HfZr4C4 (No. 87) by DFT-r2SCAN => modulus of rigidity (G) 141 GPa, Young's modulus (Y) 340 GPa, Poisson's ratio (μ) 0.20, crystallographic density Dx 7.54 g/cm3, bulk modulus 191 GPa, Ranganathan–Ostoja-Starzewski anisotropy index 0.03
Sc8CSe3S4 (R-3m) by DFT-r2SCAN => modulus of rigidity (G) 65.8 GPa, Young's modulus (Y) 162 GPa, Poisson's ratio (μ) 0.23, crystallographic density Dx 4.21 g/cm3, bulk modulus 101 GPa, Ranganathan–Ostoja-Starzewski anisotropy index 0.31
ZrTiN (No. 59) by DFT-r2SCAN => modulus of rigidity (G) 93.2 GPa, Young's modulus (Y) 235 GPa, Poisson's ratio (μ) 0.26, crystallographic density Dx 5.86 g/cm3, bulk modulus 155 GPa, Ranganathan–Ostoja-Starzewski anisotropy index 0.37
K2NaCuF6 (Fm-3m) by DFT-r2SCAN => modulus of rigidity (G) 30.8 GPa, Young's modulus (Y) 77.2 GPa, Poisson's ratio (μ) 0.25, crystallographic density Dx 3.37 g/cm3, bulk modulus 52.3 GPa, Ranganathan–Ostoja-Starzewski anisotropy index 0.34
YRu4B4 (No. 86) by DFT-r2SCAN => modulus of rigidity (G) 88.6 GPa, Young's modulus (Y) 237 GPa, Poisson's ratio (μ) 0.34, crystallographic density Dx 8.06 g/cm3, bulk modulus 244 GPa, Ranganathan–Ostoja-Starzewski anisotropy index 0.68
Mg4RhSn2 (No. 65) by DFT-r2SCAN => modulus of rigidity (G) 38.0 GPa, Young's modulus (Y) 95.8 GPa, Poisson's ratio (μ) 0.26, crystallographic density Dx 4.94 g/cm3, bulk modulus 66.0 GPa, Ranganathan–Ostoja-Starzewski anisotropy index 0.77
Zr2TaC3 (No. 139) by DFT-r2SCAN => modulus of rigidity (G) 201 GPa, Young's modulus (Y) 481 GPa, Poisson's ratio (μ) 0.19, crystallographic density Dx 8.96 g/cm3, bulk modulus 263 GPa, Ranganathan–Ostoja-Starzewski anisotropy index 0.03
Sr5CaS6 (No. 12) by r2SCAN+rVV10 => modulus of rigidity (G) 37.0 GPa, Young's modulus (Y) 90.8 GPa, Poisson's ratio (μ) 0.23, crystallographic density Dx 3.50 g/cm3, bulk modulus 55.5 GPa, Ranganathan–Ostoja-Starzewski anisotropy index 0.52
PrCd3P3 (No. 194) by DFT-r2SCAN => modulus of rigidity (G) 35.3 GPa, Young's modulus (Y) 90.2 GPa, Poisson's ratio (μ) 0.28, crystallographic density Dx 5.61 g/cm3, bulk modulus 66.9 GPa, Ranganathan–Ostoja-Starzewski anisotropy index 0.36
V4AuZnC2 (No. 187) by DFT-r2SCAN => modulus of rigidity (G) 105 GPa, Young's modulus (Y) 266 GPa, Poisson's ratio (μ) 0.26, crystallographic density Dx 8.42 g/cm3, bulk modulus 187 GPa, Ranganathan–Ostoja-Starzewski anisotropy index 0.13
CaInAl (No. 62) by DFT-r2SCAN => modulus of rigidity (G) 30.2 GPa, Young's modulus (Y) 75.3 GPa, Poisson's ratio (μ) 0.24, crystallographic density Dx 4.07 g/cm3, bulk modulus 48.7 GPa, Ranganathan–Ostoja-Starzewski anisotropy index 0.14
Ba4OSe2S (Imma) by r2SCAN+rVV10 => modulus of rigidity (G) 23.4 GPa, Young's modulus (Y) 60.0 GPa, Poisson's ratio (μ) 0.28, crystallographic density Dx 5.03 g/cm3, bulk modulus 46.1 GPa, Ranganathan–Ostoja-Starzewski anisotropy index 0.48